{"compound": "Zr2Si (dizirconium silicide)", "space_group": "P-62m", "system": "(10-10) facet, 19.0 Å film", "method": "HSE", "remark": "doubtful: it includes the strain energy of another functional's geometry", "surface energy per unit area [J/m²]": 2.12}
{"compound": "ClGdO4W", "space_group": "C2/m", "system": "Se_{Cl} defect, 1 in 4", "method": "GGA-PBEsol", "net spin magnetization integrated over the cell [μ_B]": 29, "maximum site-projected spin moment [μ_B]": 6.875}
{"compound": "BiS5SbSn2", "space_group": "Cm", "method": "HSE", "calculated E_g [eV]": 0.25}
{"compound": "Ge2Ru2Yb", "space_group": "I4/mmm", "system": "(100) facet, 8.4 Å film", "method": "r²SCAN+SOC", "remark": "doubtful: it includes the strain energy of another functional's geometry", "surface energy per unit area [J/m²]": 1.93}
{"compound": "BiSbV2O8", "space_group": "I-4", "method": "r²SCAN+rVV10", "hole conductivity effective mass (directional harmonic mean) [mₑ]": 1.219}
{"compound": "ScNi5Al4", "space_group": "P4/mmm", "system": "(110) surface, 8.2 Å film", "method": "r²SCAN", "average nearest-neighbor distance ⟨d_NN⟩ [angstrom]": 2.441, "height difference between the highest and lowest nuclei in the film [angstrom]": 6.772, "shortest interatomic distance d_min [angstrom]": 2.341}
{"compound": "CHf6N7Zr2", "space_group": "Pmmm", "system": "neutral V_{Hf} defect (site 1 of 4), 32-atom cell, from the pure elements", "method": "GGA-PBEsol", "remark": "doubtful", "energy of formation [eV]": 2.94}
{"compound": "Ca4Ag3Ge", "space_group": "R-3m", "system": "Si substituting for Ge, 1 in 4", "method": "r²SCAN", "ΔE_sub [eV]": 0.53}
{"compound": "AlCo2Ir", "space_group": "P4/mmm", "system": "(110) facet, 7.4 Å film", "method": "r²SCAN", "spin polarization P close to the Fermi level [%]": -53.44, "maximum site-projected spin moment [μ_B]": 1.871}
{"compound": "RbSnInCl6", "space_group": "P312", "system": "(11-20) surface, 10.6 Å film", "method": "GGA-PBEsol", "surface energy per unit area [J/m²]": 0.11}
{"compound": "Al3Hf3Ir2Rh", "space_group": "P-62m", "system": "(10-10) facet, 6.2 Å film", "method": "HSE", "remark": "doubtful: it includes the strain energy of another functional's geometry", "surface energy per unit area [J/m²]": 2.37}
{"compound": "LiLuSTe", "space_group": "P3m1", "system": "(11-20) facet, 6.1 Å film", "method": "GGA-PBEsol", "EA [eV]": 3.33}
{"compound": "LaCO", "space_group": "C2/m", "system": "(010) surface, 5.9 Å film", "method": "PET-OMAD-S (machine-learned potential)", "surface energy per unit area [J/m²]": 0.70}
{"compound": "Mo2NbSSe5", "space_group": "Cm", "system": "2D form, 2 layers", "method": "r²SCAN+rVV10", "remark": "doubtful", "WF [eV]": 5.69}
{"compound": "Hf2MgO5", "space_group": "Cmcm", "system": "(001) facet, 10.4 Å film", "method": "HSE06@PBE", "ionization energy [eV]": 6.65}
{"compound": "ordered Ba0.5Sr0.5", "space_group": "Fd-3m", "system": "(311) facet, 11.5 Å film", "method": "r²SCAN+SOC", "surface energy per unit area [J/m²]": 0.40}
{"compound": "Mo2Nb2W3", "space_group": "R-3m", "system": "neutral V_{Nb} defect, 28-atom cell", "method": "r²SCAN+SOC", "D(E) averaged from about 0.4 eV below to about 0.4 eV above E_F [states/eV per atom]": 0.544}
{"compound": "HfMgZn2", "space_group": "Fm-3m", "system": "Li_{Mg} defect, 1 in 8", "method": "r²SCAN", "a-axis lattice constant [angstrom]": 6.476, "doped-site bond distance d_avg, averaged over the 8 nearest neighbours [angstrom]": 2.737, "atomic volume change ΔΩ/Ω_0 [%]": -0.871}
{"compound": "H6HfK2", "space_group": "P-62m", "method": "GGA-PBEsol", "V/N [Å^3/atom]": 12.2}
{"compound": "MoS4V", "space_group": "Cm", "system": "2D form, 2 layers", "method": "HSE12", "WF [eV]": 6.20}
{"compound": "Ni2Pd", "space_group": "P-3m1", "system": "(10-10) facet, 6.7 Å film", "method": "r²SCAN", "net magnetization [μB per atom]": 0.68}
{"compound": "Lu2Pt", "space_group": "Pnma", "method": "vdW-DF-C09", "D(E) averaged from about 0.4 eV below to about 0.4 eV above E_F [states/eV per atom]": 0.850}
{"compound": "CaO4Ru", "space_group": "I41/amd", "system": "Mg_{Ca} defect, 1 in 6", "method": "HSEsol", "calculated widest gap in the density of states around E_F [eV]": 2.232, "calculated HOMO-LUMO gap [eV]": 2.232, "net spin magnetization integrated over the cell [μ_B]": 0.000, "maximum site-projected spin moment [μ_B]": 0.913}
{"compound": "BaCuSbTe3", "space_group": "P21/m", "method": "WC", "calculated E_g [eV]": 0.38}